compound  space group  case  method  remark  result
4H-SiC  P63mc  Ge on Si's site next to interstitial H, 4H polytype, charge 0, spin 1/2, on the quasi-cubic site of Si, about Cs symmetry, nucleus: Si with 4 C at 1.88 to 1.89 Å, 3.95 Å from the atom with the most spin  r²SCAN on HSE06 geometries  this charge is never the stable one  Voronoi spin population of the atom 0.018 electrons
SiMe3(NHSiMe3) adsorbed on bare Pt(111)  -  coverage 0.94 per nm², intact  r²SCAN+rVV10  this method missed its lab check; at best metastable, as a reacted form is lower in r2SCAN+rVV10  energy of adsorption, negative when adsorption is favorable -1.13 eV